{"formula": "the reaction CH3CH2CH2CH2* → CH3CH2CH2CH* + H* on Al-terminated Al3Ti(110)", "xc": "rev-vdW-DF2", "remark": "not checked against measurements", "reaction energy (each species adsorbed separately) [eV]": 0.23}
{"formula": "gas-phase reaction SiH3(iBu) → SiH2 + isobutane", "xc": "CCSD(T)//PBE0-D3(BJ)", "reaction enthalpy at 298 K [kJ/mol]": 216.8}
{"formula": "the C54 TiSi2(001) / Si-terminated fluorite NiSi2(111) junction", "case": "listed from the bottom up, matched at 7:12 surface cells, strained by up to 2.5%, each crystal's close-packed rows turned from the last one's by 18°, with a the shortest axis and c the longest", "xc": "DFT-r2SCAN", "remark": "an idealized interface", "net Bader charge per area of the lower TiSi2 [e/nm²]": 1.9, "net Bader charge per area of the upper NiSi2 [e/nm²]": -1.9}
{"formula": "wurtzite AlN doped with O (12.5% of anion sites), charge-compensated by cation vacancies (4.17% of cation sites)", "case": "Al46N42O6 supercell, zero stress", "xc": "DFT-PBEsol", "longitudinal sound speed along c at open circuit [km/s]": 10.38}
{"formula": "adsorbate-free Cu (111) facet", "case": "Cl atom (bonded to 3 Cu of the surface) of the adsorbed product of the step SiH2Cl2 → SiH2Cl* + Cl*, coverage 1.14 × 10¹⁴ cm⁻²", "xc": "RPBE ΔSCF on r2SCAN+rVV10 geometries", "remark": "its lab check passed, but had no case like this; the product may have lower forms", "core-level Cl 2p3/2 binding energy (from the Fermi level, calibrated to one measured line) [eV]": 198.40}
{"formula": "Ga2O3 (gallium(III) oxide)", "sg": "C2/m", "case": "β-Ga2O3 structure type with b < c < a and β = 104°, under (001) biaxial tension, equal in-plane strains, zero out-of-plane normal stress", "xc": "DFT-r2SCAN", "remark": "past the first instability in r2SCAN", "lowest phonon frequency (over a small supercell's wavevectors without the translations, negative if imaginary, at 6% biaxial strain) [THz]": 3.06, "lowest phonon frequency (over a small supercell's wavevectors without the translations, negative if imaginary, at 10% biaxial strain) [THz]": -1.10}
{"formula": "wurtzite AlN alloyed with Mg and Hf at 16.7% and 16.7% of the cation sites, respectively", "case": "(0001)-oriented film at 0% biaxial strain, single Al32Mg8Hf8N48 special quasirandom structure", "xc": "DFT (LDA)", "remark": "not checked against measurements", "static permittivity perpendicular to c (at fixed strain)": 9.29, "static permittivity along c (at fixed strain)": 12.61}
{"formula": "substrate-free Hf0.5Zr0.5O2 film 6 cation layers thick, cut parallel to the (-111) plane of the monoclinic P21/c crystal", "case": "Hf and Zr in alternate planes, bare, doped with 1 Sr for Hf and 1 O vacancy per 44 Å² cell, dopants in the middle layers", "xc": "r2SCAN+rVV10", "remark": "not checked against measurements", "mean effective coordination number of Sr": 6.3, "mean bond length of Sr [Å]": 2.439, "mean Bader charge of Sr [e]": 1.60, "shortest distance from Sr to O vacancy [Å]": 1.65, "mean change in the bond vectors far from the dopants [Å]": 0.05}
{"formula": "4H-silicon carbide", "case": "V_Si-V_C pair, carbon and silicon sites both quasi-cubic, net magnetic moments of 1 and 0 μB for charge states -1 and -2 respectively, charge state -2 in a metastable configuration", "xc": "HISS", "remark": "such values missed their lab check", "vertical emission energy if radiative (electron capture at charge -1) [eV]": 0.50, "vertical photoionization energy (electron release from charge -2) [eV]": 1.37, "vertical emission energy if radiative (hole capture at charge -2) [eV]": 2.31, "vertical photoionization energy (hole release from charge -1) [eV]": 3.18}
{"formula": "Si(110) surface with all other sites capped by H", "case": "band of the Si-H stretch of SiH3 bonded to Si (2 modes per cell) at the reacting site after the step Si2H6(g) → Si2H5* + H* (at two bonded surface atoms (bare Ge and bare Ge)), supercell cross-section 1.3 nm²", "xc": "rev-vdW-DF2", "remark": "the product may have lower forms", "mean length of the stretching bonds [Å]": 1.497}
{"formula": "cleavage of the Ge–Si bond by HF in water for the Ge(SiH3)(OH)2-SiH3 cluster model of SiGe", "case": "microsolvated by 3 extra waters, 1 mol/L etchant, associative route", "xc": "DLPNO-CCSD(T)/CBS//B3LYP-D4 plus ωB97M-V/SMD solvation", "remark": "this method missed its lab check", "Gibbs energy of the reactant complex relative to the separated reactants (25 °C) [kJ/mol]": 17.7, "Gibbs energy of the first intermediate relative to the separated reactants (adduct, 25 °C) [kJ/mol]": 73.2, "Gibbs energy of the second transition state relative to the separated reactants (Ge-Si breaks, 25 °C) [kJ/mol]": 163.9, "Gibbs energy of the second intermediate relative to the separated reactants (with the bond broken and a new group on the center, 25 °C) [kJ/mol]": 155.3, "Gibbs energy of the product complex relative to the separated reactants (25 °C) [kJ/mol]": -17.8}
{"formula": "wurtzite aluminum nitride", "case": "migration of the Zn_Al–V_Al pair, path: the lowest for long-range travel within one plane, charge -4", "xc": "DFT-r2SCAN", "remark": "the pair may not be bound; a rival form or path lies close; not checked against measurements", "lowest principal value of the saddle's elastic dipole less the ground state's orientation average (positive if it expands the crystal) [eV]": -12.2, "middle principal value of the saddle's elastic dipole less the ground state's orientation average (positive if it expands the crystal) [eV]": -0.3, "highest principal value of the saddle's elastic dipole less the ground state's orientation average (positive if it expands the crystal) [eV]": 4.7}
{"formula": "β-Si3N4(0001) with 6.0 OH and 6.0 NH per nm²", "case": "reaction OH* + BuSH → SBu* + H2O (BuSH = butanethiol), 1.50 nm² cell", "xc": "ωB97M-V//r2SCAN+rVV10", "remark": "not checked against measurements; the slab has a lower form", "reaction energy (from the separated reactants to the adsorbed products) [eV]": 0.30, "reaction energy (from the separated reactants to the separated products) [eV]": 0.73, "reaction energy (from the separated reactants to the separated products, with the surface annealed) [eV]": 0.34, "desorption energy of the gaseous product [eV]": 0.43}
{"formula": "the gas-phase dissociation Et2S → CH3CHSCH2CH3 + H", "case": "parent molecule: diethyl sulfide", "xc": "CCSD(T)//ωB97X-D3(BJ)", "remark": "not checked against measurements", "bond dissociation energy at 0 K [eV]": 3.91}
{"formula": "pristine monoclinic HfO2(-111)", "case": "reaction Hf* + 4 CH3COOH(g) → Hf vacancy holding 4 H + Hf(CH3COO)4(g) at a top Hf atom (originally bonded to 6 O), 1.31 nm^2 surface supercell", "xc": "HSE06-D3(BJ)//r2SCAN+rVV10", "remark": "r2SCAN+rVV10 missed its lab check on which materials etch; the last uptake includes an O atom's return to its site", "overall reaction energy per atom removed [eV]": -1.74}
{"formula": "methyl-functionalized amorphous SiO2 (model of SiOCH) with 2.8 Si-CH3/nm² and 1.4 OH/nm²", "case": "reaction O-H* + RuCpEt(CO)2 → O-RuEt(CO)2* + CpH (RuCpEt(CO)2 = dicarbonyl(cyclopentadienyl)(ethyl)ruthenium) at a full inhibitor layer of acetic acid (bound by AcOH + OH* → C2H3O2* + H2O; 0.7 per nm²), lateral cell area 1.45 nm², under 10 Pa of gas", "xc": "transition-state theory on HSE06-D3(BJ)//r2SCAN+rVV10", "remark": "not checked against measurements; one patch of a glass that a learned potential made; the slab may have a lower form; with estimated vibrations", "Arrhenius activation energy of the reaction from the adsorbed state (250 °C) [eV]": 1.75, "log10 of the rate constant of the reaction from the adsorbed state in s⁻¹ (250 °C)": -4.5, "log10 of the reverse rate constant in s⁻¹ (250 °C)": 10.5, "Arrhenius activation energy of desorption of the gaseous product (250 °C) [eV]": 0.92, "log10 of the rate constant of desorption of the gaseous product in s⁻¹ (250 °C)": 8.7, "log10 of the reaction probability per collision (250 °C)": -18.9}
{"formula": "ZrBi2", "sg": "Pnnm", "case": "geometry optimized at the r²SCAN level, axis convention c < a < b", "xc": "PBEsol + Boltzmann transport with a constant relaxation time", "remark": "the same calculation in r2SCAN missed its lab check on Hall coefficients for a constant mean free path; without dispersion, so weakly bound layers or chains may lie too far apart; the mean Hall coefficient's sign depends on the scattering that is assumed; so anisotropic that a polycrystal's value can lie far from the mean", "ordinary weak-field Hall coefficient at 295 K (negative if electron-like) (field along a) [×10⁻¹⁰ m³/C]": -4.62, "ordinary weak-field Hall coefficient at 295 K (negative if electron-like) (field along b) [×10⁻¹⁰ m³/C]": -24.6, "ordinary weak-field Hall coefficient at 295 K (negative if electron-like) (field along c) [×10⁻¹⁰ m³/C]": -34.2, "ordinary weak-field Hall coefficient at 295 K (negative if electron-like) (averaged over directions) [×10⁻¹⁰ m³/C]": -21.2}
{"formula": "gaseous 1-dimethylamino-2-methyl-2-propanol (Hdmamp)", "case": "O atom (bonded to H and C), gas phase, single molecule", "xc": "RPBE ΔSCF on r2SCAN+rVV10 geometries", "core-level O 1s binding energy (from the vacuum level, calibrated to one measured line) [eV]": 537.65, "core-level O 1s binding-energy shift (relative to O bonded to 2 H in gaseous H2O) [eV]": -2.25}
{"formula": "amorphous In-Ga-Zn oxide (In:Ga:Zn = 4:1:1)", "case": "In atom (bonded to 5 O; 3.90 Å from the defect) at an O vacancy holding one H (charge -1; as H on metal; the missing O was bonded to 2 In, 1 Ga and 1 Zn; nearest metals Zn at 1.8 Å, In at 1.8 Å, Zn at 2.5 Å, In at 2.7 Å and In at 3.5 Å)", "xc": "DFT-r2SCAN", "remark": "not checked against measurements; a learned potential made the glass; it may ionize in a larger cell; metals trap two of the electrons, and in HSE06 such forms are almost never as stable as charge +1; without the cell's charged background, about 0.2 eV higher per unit of positive charge; with the core hole its sign may differ", "initial-state In 1s binding-energy shift (relative to its element's mean in the defect-free film) [eV]": -0.11, "initial-state In 1s binding-energy shift (relative to the same atom without the defect) [eV]": -0.33}
{"formula": "W(110) with one in four surface atoms substituted by Cr", "xc": "r2SCAN+rVV10", "remark": "the slab's magnetism may be an artefact; the added element's arrangement is assumed", "work function [eV]": 4.91}
{"formula": "bare Ru(0001)", "case": "C atom (in CH3; bonded to 3 H, and to 3 Ru of the surface) of reacted HfCp2Me2 (split into C11H13Hf (on Ru) and CH3 (on Ru)), coverage 0.99 per nm²", "xc": "RPBE ΔSCF on r2SCAN+rVV10 geometries", "remark": "not checked against measurements; other products may be lower", "core-level C 1s binding-energy shift (relative to C bonded to 3 H and Hf in gaseous HfCp2Me2, after adding the adsorbate-free surface's work function) [eV]": 0.78}
{"formula": "InGaZnO4 (amorphous, quench rate = 270 K/ps)", "case": "O atom (bonded to 3 In; 3.78 Å from the defect) at an O vacancy holding two H (charge +2; as one H on metal and a hydroxyl; the missing O was bonded to 2 In and 1 Ga; nearest metals Ga at 1.8 Å, In at 2.4 Å, Zn at 2.9 Å, In at 3.0 Å and In at 3.7 Å)", "xc": "DFT-r2SCAN", "remark": "such values missed their lab check; a learned potential made the glass", "quadrupole coupling C_Q of ¹⁷O [MHz]": 3.90, "field-gradient asymmetry η": 0.14}
{"formula": "Ti2N (dititanium nitride)", "sg": "P42/mnm", "case": "fluorine interstitial migration", "xc": "DFT-r2SCAN", "remark": "not checked against measurements", "migration barrier for diffusion along [001] (without zero-point energy) [eV]": 0.14, "migration barrier for diffusion along [001] (with zero-point energy) [eV]": 0.14}
{"formula": "pristine monoclinic ZrO2(-111) slab after adding 10.5 HF per nm² as adsorbate", "case": "1.33 nm^2 surface supercell", "xc": "r2SCAN+rVV10", "remark": "a rebuilt layer, which a real surface needn't reach", "mean Bader charge (added F bonded to 1 Zr) [e]": -0.74, "mean F-Zr bond length (added F bonded to 1 Zr) [Å]": 1.990}